Simulation summary

Ti$_4$N$_2$PSb (P$\bar{6}$m2), O$_\text{P}$, 1 in 4 / v2-sregTM / mean density of states in a window of roughly ±0.4 eV centred on E$_F$ 0.561 states/eV per atom
MgSn$_4$Se$_5$ (C2/m), Ge$_\text{Sn}$ (site 2 of 2), 1 in 12 / DFT (r2SCAN) / mean density of states in a window of roughly ±0.4 eV centred on E$_F$ 0.045 states/eV per atom